First-principles data

formula  space group  system  theory  remark  result
gas-phase reaction Mo(OEt)4 → Mo(OH)(OEt)3 + C2H4  -  -  PBE0-D3(BJ)  not checked against measurements; a ground state's spin is unsure  reaction enthalpy at 298 K 77.9 kJ/mol; reaction entropy at 298 K and 1 bar 178 J/(mol K)
the reaction cyclo[CCHCHCHCH]* → CHCHCHCHC* on Ni/Si-terminated NiSi(010) (axes b < a < c)  -  -  optB88-vdW//rev-vdW-DF2  not checked against measurements; the surface itself rearranges  reaction energy (each species adsorbed separately) -0.38 eV
Ti-doped tetragonal ZrO₂ (P42/nmc) with 6.25% of the cation sites substituted  -  epitaxially strained to the (111) plane of the polar phase at -2% biaxial strain, in its own lowest-energy orientation, single Zr₃₀Ti₂O₆₄ SQS  DFT (r2SCAN)  not checked against measurements  shortest edge of the pseudocubic cell 5.075 Å; middle edge of the pseudocubic cell 5.082 Å; longest edge of the pseudocubic cell 5.259 Å
pre-reaction complex of the gas-phase protolysis CuCl + HCOOH → Cu(HCOO) + HCl  -  singlet state  PBE0-D3(BJ)//ωB97X-D3(BJ)  not checked against measurements  enthalpy at 298 K relative to the separated reactants -120.5 kJ/mol
AlCu  C2/m, #12  random vacancies on the Cu sublattice, c = 12.0/100 per lattice site, or 24% relative to Cu sites only  DFT (PBEsol)  -  density 4.85 g/cm³; volume change from the perfect crystal with as many sites (uncertain by 0.5 points or more) -5.4 %
gas-phase EI fragmentation SbH₂(NH₂) + e⁻ → [SbH(NH₂)]⁺ + H + 2e⁻  -  -  ωB97M-V//ωB97X-D3(BJ)  not checked against measurements  thermochemical threshold energy at 0 K 9.93 eV
amorphous ternary oxide containing indium and zinc in a mole ratio of 5 to 1  -  O atom (neighbours Zn at 1.98 Å (which has 4 O), In at 2.11 Å (4 O), In at 2.19 Å (4 O), In at 2.31 Å (6 O); 2.42 Å from the defect) at an O vacancy (charge +1; the missing O was bonded to 3 In; nearest metals In at 2.0 Å, In at 2.0 Å, In at 2.3 Å, Zn at 3.4 Å and Zn at 3.5 Å)  LAK on r2SCAN geometries  not checked against measurements; a learned potential made the glass; it may ionize in a larger cell; this form is never the stable one in HSE06  isotropic ¹⁷O hyperfine coupling -102 MHz; principal ¹⁷O hyperfine value (smallest in size) -89.0 MHz; principal ¹⁷O hyperfine value (middle in size) -90.0 MHz; principal ¹⁷O hyperfine value (largest in size) -126 MHz
MoS₂ monolayer with O on 2.9 S sites per nm²  -  removal of one surface atom as SO2(g), 1.40 nm² supercell  r2SCAN+rVV10  not checked against measurements; an upper bound  removal energy (at the easiest site found, with any ligands taken from the surface) 8.83 eV
gaseous PtBr(CO)2  -  name: bromodicarbonylplatinum  ωB97X-D3(BJ)  -  Pt-Br distance 2.392 Å; shortest Pt-C distance (center to ligand) 1.911 Å; longest Pt-C distance (center to ligand) 1.937 Å; smallest Br-Pt-C angle 107 degrees; largest Br-Pt-C angle 153 degrees; C-Pt-C angle 100 degrees
Mg on Hf's site in a stack of monoclinic HfO2(010) between TiN(001) electrodes with 3.7 more O per nm²  -  3.2 Å from the electrode's outer plane at interface 1, in the monoclinic HfO2, at a site bonded to 6 O, 9.4×10¹³ per cm²  DFT (r2SCAN)  one site in one model  number of Bader electrons that the electrode gains from the defect -0.71; length of the Mg atom's shortest bond, to O 1.96 Å; Bader charge of the Mg atom 1.77 e
layered hexagonal (held flat) AlN with Ca on 4.17% of the cation sites and Ti on 4.17% of the cation sites  -  stress-free, one quasi-random Al44Ca2Ti2N48 cell  DFT (PBEsol)  not checked against measurements  lattice constant a 3.337 Å; lattice constant c 4.179 Å
O–Re pair (neutral atoms, isolated)  -  lowest-lying state found, measured from the free-atom dissociation limit  scalar-relativistic MP2  not checked against measurements  interaction energy (0.6 Å apart) 475.7 eV; interaction energy (0.7 Å apart) 260.3 eV
pristine TiN(100)  -  N atom (bonded to C and N, and to Ti of the surface) of intact adsorbed 1,2,4-triazole, adsorbed at an areal density of 0.86/nm²  PBEsol ΔSCF on r2SCAN+rVV10 geometries  not checked against measurements  core-level N 1s binding-energy shift (relative to N bonded to C and N in gaseous triazole, after adding the adsorbate-free surface's work function) -2.52 eV
Ru  P63/mmc  step along [-12-10] (that of faces tilted towards (0001)) on the (10-11) surface, unreconstructed, terrace ending in a close pair of planes, one layer high, from the vicinal (10-12) surface with terraces 6.0 Å wide, second lowest-energy edge termination in PBEsol, whose least coordinated atom is Ru with 7 neighbours, for the Ru atom with 11 neighbours within 3.15 Å  DFT (PBEsol)  -  outward displacement from the bulk site (normal to the vicinal surface) 0.05 Å; mean change in its bond lengths from the bulk -0.4 %; centre of its occupied d states (relative to the Fermi level) -3.14 eV
a-InGaZnO₄  -  O atom (bonded to 1 In and 2 Zn at 1.90 to 2.05 Å), undefected host, quenched structure no. 3  DFT (r2SCAN)  such values missed their lab check; a learned potential made the glass  quadrupole coupling C_Q of ¹⁷O 5.05 MHz; field-gradient asymmetry η 0.66
Al₄Mo  Cm, #8  geometry optimized at the r²SCAN level, axis convention c < a < b  PBEsol + Boltzmann transport with a constant mean free path  not checked against measurements  transverse orbital magnetoresistance Δρ/ρ (averaged over three axes, with field times mean free path at 100 T nm) 1.3 %; transverse orbital magnetoresistance Δρ/ρ (averaged over three axes, with field times mean free path at 1000 T nm) 42 %; longitudinal orbital magnetoresistance Δρ/ρ (averaged over three axes, with field times mean free path at 100 T nm) 0.47 %; longitudinal orbital magnetoresistance Δρ/ρ (averaged over three axes, with field times mean free path at 1000 T nm) 14 %